Simulation summary

Compound & Space group & Case & Theory & Remark & Result & lab value \\
\hline
2H-CSi & - & started as wurtzite & DFT (PBE) & - & theoretical direct gap Eg,dir 3.942 eV & CSi (cubic, F-43m): smallest direct gap = 6.0 eV (300 K) \\
InGaAlN3 & Imm2 & - & DFT (PBEsol) & - & frequency of the lowest Γ-point optical mode (negative values denote imaginary frequencies) 127.3 cm-1 & - \\
Au5PdSn6 & P-3m1 & - & SevenNet-0 (machine-learned potential) & without LO-TO splitting & ω_max(Γ) 130 cm-1 & - \\
body-centered cubic Ru & - & at 4 GPa & DFT (PBEsol) & - & density of states within about 0.2 eV of the Fermi energy 1.832 states/eV per atom; enthalpy relative to hcp 672.5 meV atom⁻¹ & - \\